Calculated properties

Crystal & Method & Remark & Forward barrier Ea,fwd, referenced to the adsorbed reactant [eV] & Transition-state level on the energy profile, with the gas-phase reactant as zero [eV] \\
\hline
Al(CH3)F2(ads) → AlF2(ads) + CH3(ads) on Mo(111) & rev-vdW-DF2 & this method missed its lab check & 0.61 & -2.41 \\
splitting of an adsorbed C2H2 molecule into 2 CH adspecies on Ru(10-11) & RPBE//rev-vdW-DF2 & - & 0.41 & -2.20 \\